Computed values

At the r2SCAN level, Hf6MoSb2 [P-62m] shows a real relative permittivity (n² − k²) at 633 nm of 2.3 and an ε_2 at 633 nm of 19.
According to r2SCAN, Sc3MgC [Pm-3m] has a shear modulus of 65.7 GPa, a Young's modulus of 158 GPa, a Poisson ratio (ν) of 0.20, a volumetric mass density of 2.91 g cm⁻³, a bulk modulus of 88.0 GPa and an elastic anisotropy index Aᵁ of 0.01.
At the r2SCAN+U level, AmV(PO4)2 [C2/m] shows a main component V_zz of the EFG tensor at V of 7.96 ×10²¹ V/m², a vanadium electric field gradient (EFG) asymmetry parameter of 0.49, a magnitude of e²qQ/h at the V site of 10.0 MHz, a highest nuclear quadrupole resonance frequency of vanadium of 2.09 MHz, a main component V_zz of the EFG tensor at P of -1.66 ×10²¹ V/m² and a phosphorus electric field gradient (EFG) asymmetry parameter of 0.26.
At the r2SCAN level, Pb2MgReO6 [Fm-3m] shows a heat of formation of -1.8 eV atom⁻¹.
According to r2SCAN, ZrMnPt2 [I-4m2] has a site-projected magnetic moment of Zr of -0.18 μ_B and a site-projected magnetic moment of Mn of 3.90 μ_B.
At the r2SCAN level, PdPt4Ag4 [I4/mmm] (remark: metallic, and in good metals electrons carry most of the heat) shows a Pugh ratio (K/G) of 3.30, a compressional wave velocity of 3.94 km s⁻¹, a transverse wave speed c_T of 1.83 km s⁻¹, a mean sound speed of 2.06 km s⁻¹, a Debye temperature θ_D of 243 K and a lower limit of lattice thermal conductivity of 0.67 W m-1 K-1.
At the r2SCAN+U level, ZnNi2SbO6 [R3] shows a main component V_zz of the EFG tensor at Zn of 3.59 ×10²¹ V/m², a zinc electric field gradient (EFG) asymmetry parameter of 0.20, a magnitude of e²qQ/h at the Zn site of 10.6 MHz, a highest nuclear quadrupole resonance frequency of zinc of 3.15 MHz, a main component V_zz of the EFG tensor at Sb of 5.22 ×10²¹ V/m² and an antimony electric field gradient (EFG) asymmetry parameter of 0.38.
According to r2SCAN, Ca5V3O13 [P63/m] has an ab-plane hole mass of 12 m0 and a c-axis hole mass m_h,c of 7.7 m0.
At the r2SCAN level, V6AuGe [Pm-3] shows a D(E_F) with spin-orbit interaction of 1.11 per eV per atom.
According to r2SCAN, Y2Ag [Pnma] has an Y 4d partial density of states at the Fermi level per eV per Y atom of 1.06 and an Ag 4d partial density of states at the Fermi level per eV per Ag atom of 0.056.
At the r2SCAN level, NbNiGe [Pnma] shows an interband ε_2 at 3 eV of 15 and an interband ε_2 at 5 eV of 11.
According to r2SCAN+rVV10, Sr2Ca2Bi2O [I4/mmm] has a 6s orbital population per Bi atom (occupied states) of 1.8, a band center ε_6s − E_VBM of occupied Bi states of -9.97 eV, a 6p orbital population per Bi atom (occupied states) of 5.0, a band center ε_6p − E_VBM of occupied Bi states of -1.38 eV, a 2p orbital population per O atom (occupied states) of 5.4 and a band center ε_2p − E_VBM of occupied O states of -3.60 eV.
At the r2SCAN shifted to the HSE06 gap level, NaLi2TcO4 [I-42m] shows a threshold energy for direct absorption of 1 per micrometer of 3.14 eV, a calculated absorption edge offset above E_g of 0.19 eV, a threshold energy for direct absorption of 10 per micrometer of 3.21 eV, an optical absorption coefficient for vertical transitions at a wavelength of 589 nm of 0.00 per μm and a photovoltaic efficiency limit of a 0.5 μm film from direct optical transitions of 3.0 %.
According to HSE06, Li2Ni3GaO8 [C2/m] has a calculated smallest direct gap of 2.33 eV.
At the r2SCAN level, YAuO [P4/nmm] shows a mean Y Bader volume of 13.3 Å^3, a mean Au Bader volume of 27.1 Å^3 and a mean O Bader volume of 13.0 Å^3.
At the r2SCAN+U level, Ca2MnAl2Si4BO16 [P-1] shows a main component V_zz of the EFG tensor at Mn of 4.42 ×10²¹ V/m², a manganese electric field gradient (EFG) asymmetry parameter of 0.51, a magnitude of e²qQ/h at the Mn site of 35.3 MHz, a highest nuclear quadrupole resonance frequency of manganese of 10.1 MHz, a main component V_zz of the EFG tensor at B of -0.60 ×10²¹ V/m² and a boron electric field gradient (EFG) asymmetry parameter of 0.77.